DFT results

enargite-type copper(I) tetrathiophosphate, Pd at the Cu position (Pd_Cu) (site 1 of 2), site fraction 1/12 by DSH -> calculated HOMO-LUMO gap 1.514 eV, M_tot per cell 1 μ_B, highest spin magnetic moment among all atomic sites 0.634 μ_B
ordered Cd₀.₆₂₅Hg₀.₃₇₅Se₀.₅Te₀.₅ in Pm, P at the Te position (P_Te) (site 1 of 4), site fraction 1/8 by MS-B86bl -> calculated HOMO-LUMO gap 0.000 eV
copper antimony disulphide in P1̄, Co at the Cu position (Co_Cu) (2-fold site), site fraction 1/8 by GGA-PBEsol -> calculated HOMO-LUMO gap 0.000 eV
CsKMgPb in Pm, Ga at the Pb position (Ga_Pb), site fraction 1/12 by GAM -> calculated HOMO-LUMO gap 0.000 eV
Ba₃NiGe₂O₈ in P3̄m1, N at the O position (N_O) (5-fold site), site fraction 1/16 by HSE -> calculated HOMO-LUMO gap 1.657 eV, M_tot per cell 5 μ_B, highest spin magnetic moment among all atomic sites 1.787 μ_B
γ-TaNO, Re at the Ta position (Re_Ta) (next to 3 N and 3 O), site fraction 1/12 by HISS -> calculated HOMO-LUMO gap 1.939 eV
Hf₃Sn₂S₂Se₈ in P3̄m1, Sb at the Sn position (Sb_Sn), site fraction 1/6 by rVV10 -> calculated HOMO-LUMO gap 0.000 eV
Cu₂ZnSiSTe₃ in Cm, Ga at the Zn position (Ga_Zn), site fraction 1/4 by r²SCAN -> calculated HOMO-LUMO gap 0.000 eV
C54 RuAl₂, Ti at the Ru position (Ti_Ru), site fraction 1/8 by HSE (remark: doubtful: the moment doesn't fit the electron count, so bands are partly filled on this k-mesh) -> calculated HOMO-LUMO gap 0.000 eV, M_tot per cell 3.25 μ_B, highest spin magnetic moment among all atomic sites 1.367 μ_B
K₂Cu₃Ge₅O₁₄ in P1̄, Ga at the Ge position (Ga_Ge) (site 3 of 3), site fraction 1/5 by HSE -> calculated HOMO-LUMO gap 1.221 eV, M_tot per cell 2 μ_B, highest spin magnetic moment among all atomic sites 0.749 μ_B
ordered Cs₀.₅Rb₀.₅Cd₀.₅Hg₀.₅Sb in P3m1, In at the Hg position (In_Hg), site fraction 1/4 by HSE -> calculated HOMO-LUMO gap 0.000 eV
ZrSnS₂Se₂ in C2/m, Cl at the Se position (Cl_Se) (next to 1 Sn and 2 Zr), site fraction 1/8 by HSE06+D3(BJ) -> calculated HOMO-LUMO gap 0.000 eV